Computed values

Crystal, System, Method, Remark, Result
S on Si's site with added H near the interface of pseudomorphic Si0.75Ge0.25 on Si(001), "located in Si, interface 1 at a distance of 3.4 Å", r²SCAN, one site in one model; this method missed its lab check, "Si-H bond length, charge state +1 1.467 angstrom; harmonic Si-H stretching-mode wavenumber (q = +1) 2285 cm^-1; anharmonic ν̃(Si–H) stretch, charge state +1 2201 cm^-1; harmonic ν(Si-D) at q = +1 1644 cm^-1; anharmonic Si-D stretching frequency, charge state +1 1601 cm^-1"
regular Si-Si bond with added H and F near the interface of Si4O5N2 on Si(001), "located in Si, interface 1 at a distance of 1.0 Å", r²SCAN, one site in one model; this method missed its lab check, "Si-H bond length, charge state 0 1.501 angstrom; harmonic Si-H stretching-mode wavenumber (q = 0) 2105 cm^-1; anharmonic ν̃(Si–H) stretch, charge state 0 2028 cm^-1; harmonic ν(Si-D) at q = 0 1515 cm^-1; anharmonic Si-D stretching frequency, charge state 0 1474 cm^-1"